compound & space group & system & functional & result \\
\hline
Ag2GeTe3 & Cmc21 & - & r2SCAN+rVV10 and r2SCAN & m* (hole polaron) 0.35 m0 \\
BaSi2O5 & C2/c & Cl on O's site, site 8f at 0.23 0.01 0.91, in the growth that favours it most & r2SCAN with HSE06 band edges & midgap formation energy 0.93 eV \\
Ca₃IrN₃ & P6₃/m & - & r2SCAN & modulus of the iridium nuclear quadrupole coupling e²Qq/h 151 MHz; highest pure quadrupole resonance frequency of iridium 75.7 MHz \\
Ta2PdPt & Cmmm & - & r2SCAN & electric field gradient (EFG) V_zz at platinum nuclei -16.5 ×10²¹ V/m²; platinum electric field gradient (EFG) asymmetry parameter 0.06 \\